Simulation summary

Cd2HgTe3 (P-4m2, No. 115), neutral Te_Hg center, simulation box of 24 atoms
functional: r²SCAN+rVV10
computed width of the largest electronic gap close to EF: 0.509 eV
computed occupied-unoccupied gap: 0.509 eV

(010) SnGeBi2Se5 surface (Cm, No. 8), t_film = 5.8 Å
functional: HSE06 hybrid DFT
E_vac − E_VBM: 5.12 eV

(001) Ti2Ta2Zn surface (Fmmm, No. 69), t_film = 11.0 Å
functional: HSE06 hybrid DFT
computed E_gap: 0.00 eV

TiMoC2 (R3m, No. 160), Si_C center (site 2 of 2), with 3.85% silicon
functional: SOGGA
DOS near EF (about ±0.4 eV): 0.123 states/eV per atom

Sr5Ca2 (C2/m, No. 12)
functional: HSE06 hybrid DFT
DOS near EF (about ±0.4 eV): 0.991 states/eV per atom

Mn3Ir (Pm-3m, No. 221)
functional: r2SCAN meta-GGA
DOS near EF (about ±0.2 eV): 0.947 states/eV per atom
DOS spin polarization near EF: -26.89 %
maximum spin magnetic moment on a single atom: 4.054 Bohr magnetons
expt.: Mn3Ir (L12 (AuCu3 type), Pm-3m): ordered moment 2.6 μB (for Mn)

HgZn7SeTe7 (Pm, No. 6), Sb_Te center (site 3 of 7), 1/14 substitution
functional: HSE06 hybrid DFT
remark: doubtful
net spin magnetization integrated over the cell: 0.000 Bohr magnetons
maximum spin magnetic moment on a single atom: 0.000 Bohr magnetons

TiSn3S3Se5 (Pm, No. 6), sheet, 1-layer slab
functional: rVV10
remark: doubtful
E_vac − E_VBM: 6.20 eV

Li8Be4Sn3Ge (P-43m, No. 215)
functional: r2SCAN meta-GGA
formation energy from the elements: -0.22 eV atom⁻¹

PtIn4 (P4/nbm, No. 125)
functional: DFT (PBEsol)
remark: doubtful
DOS near EF (about ±0.2 eV): 0.381 states/eV per atom

Mg14GaSn (P-6m2, No. 187), neutral N_i center, simulation box of 32 atoms
functional: optB86b-vdW
DOS near EF (about ±0.4 eV): 0.405 states/eV per atom

HfTi2TaS2Te5Se (Pm, No. 6)
functional: r²SCAN+D3(BJ)
computed E_gap: 0.00 eV

(010) La2YIn3Te6 surface (C2/m, No. 12), t_film = 13.3 Å
functional: DFT (PBEsol)
surface formation energy: 0.52 J/m2

NiPd3Cu2Sn2 (Pmmm, No. 47)
functional: HSE06 hybrid DFT
computed E_gap: 0.00 eV

Pt2Pd3 (I4/mmm, No. 139), neutral V_Pd center (next to 4 Pd and 8 Pt), simulation box of 25 atoms
functional: HSE06 hybrid DFT
DOS near EF (about ±0.4 eV): 1.118 states/eV per atom

(100) Hg5S2Se2Te surface (I-4m2, No. 119), t_film = 8.7 Å
functional: DFT (PBEsol)
E_vac − E_VBM: 5.11 eV

CaCu3O4 (Pm-3n, No. 223), neutral V_Ca center, simulation box of 32 atoms
functional: HSEsol
DOS near EF (about ±0.4 eV): 0.296 states/eV per atom

HfTi2C3 (I4/mmm, No. 139)
functional: BEEF-vdW
remark: doubtful: it includes the strain energy of another functional's geometry
formation energy from the elements: -0.87 eV atom⁻¹

MgHgZnTe3 (Cm)
functional: HSEsol
computed minimum direct band gap: 1.527 eV
hole eff. mass (directional harmonic avg.): 0.256 mₑ

(100) Nb2Ni surface (I4/mcm, No. 140), t_film = 9.2 Å
functional: HSE06 hybrid DFT
work function Φ: 3.58 eV

Sr2AuZn3 (Fmmm, No. 69), neutral Sr_i center, simulation box of 36 atoms
functional: HSE06 hybrid DFT
DOS near EF (about ±0.4 eV): 0.528 states/eV per atom

Sn3SeTe2 (P-3m1, No. 164), S_Se center, 1/4 substitution
functional: r²SCAN+rVV10
remark: doubtful: the cells may differ in a second way, such as a distortion that only some of them made, so their differences needn't come from the stated change
computed width of the largest electronic gap close to EF: 0.231 eV
computed occupied-unoccupied gap: 0.231 eV

Y2Sc5N7 (C2/m, No. 12)
functional: r²SCAN+SOC
remark: doubtful: it includes the strain energy of another functional's geometry
formation energy from the elements: -2.07 eV atom⁻¹

SrCa2Zn9 (C2/m, No. 12)
functional: HSE06 hybrid DFT
DOS near EF (about ±0.4 eV): 0.366 states/eV per atom